DFT results

| Crystal | Symmetry | Case | Functional | Result |
|---|---|---|---|---|
| orthorhombic MnB4 (manganese tetraboride) | Immm | (100) in-plane biaxial strain of -2.4% | DFT-PBEsol | DOS within ~0.2 eV of EF 0.156 states/eV per atom; spin polarization near the Fermi level -24.52 %; maximum local spin moment 0.504 μB; elastic strain energy 21.23 meV per atom; half-trace of the in-plane stress tensor (compression negative) -20.35 GPa |
| tetragonal V2N (divanadium nitride) | I4_1/amd | - | DFT-r2SCAN | DOS within ~0.2 eV of EF 0.875 states/eV per atom |
| Ti3Ni | Pm-3n | - | DFT-PBEsol | DOS within ~0.2 eV of EF 1.338 states/eV per atom |
| BaPtGe2 | R-3m | - | DFT-r2SCAN | DOS within ~0.2 eV of EF 0.351 states/eV per atom; Fermi velocity averaged over the Fermi surface 6.309 10⁵ m/s |
| orthorhombic Fe7Mn | Pmmm | - | PBEsol+SOC | DOS within ~0.2 eV of EF 1.179 states/eV per atom; maximum local spin moment 2.314 μB; maximum on-site orbital magnetic moment (absolute value) 0.055 μB |
| NbPd2 | Immm | - | DFT-HSE06 | DOS within ~0.2 eV of EF 0.482 states/eV per atom; Fermi velocity averaged over the Fermi surface 6.768 10⁵ m/s |
| Al3BN2Sb2 | Pm | - | sX-LDA | DOS within ~0.2 eV of EF 0.218 states/eV per atom |
| hexagonal Mg3RuPd2Si3 | P-62m | - | DFT-PBEsol | DOS within ~0.2 eV of EF 0.429 states/eV per atom |
| rhombohedral Si5C2Ge3 | R3m | - | DFT-r2SCAN | DOS within ~0.2 eV of EF 0.108 states/eV per atom |
| tetragonal Mg5PdIn | P4/mmm | - | DFT (LDA) | DOS within ~0.2 eV of EF 0.353 states/eV per atom |
| hexagonal MoRu3Co2 | P-6m2 | - | mBEEF | DOS within ~0.2 eV of EF 0.964 states/eV per atom; spin polarization near the Fermi level 2.32 %; maximum local spin moment 1.614 μB |
| Mn2PbAl | P4/mmm | - | optB86b-vdW | DOS within ~0.2 eV of EF 0.609 states/eV per atom; Fermi velocity averaged over the Fermi surface 3.654 10⁵ m/s; spin polarization near the Fermi level -21.34 % |